{"compound": "BaSr₂O₃", "space_group": "P-3m1, trigonal", "method": "HSE06 hybrid DFT", "theoretical energy gap [eV]": 4.15}